{"compound": "zinc-blende gallium arsenide", "system": "point defect As_i, charge 0, spin 1/2, about Cs symmetry, nucleus: As with 3 Ga at 2.35 to 2.73 Å and 1 As at 2.38 Å, part of the defect and with the most spin", "method": "PBEsol on HSE06 geometries", "remark": "the isotropic part lacks core polarization; in a test radical the isotropic part was over 25% off the all-electron value", "⁷⁵As isotropic hyperfine coupling constant a_iso [MHz]": -20.2, "b(⁷⁵As) (anisotropic hf term, A∥ = a + 2b) [MHz]": 120}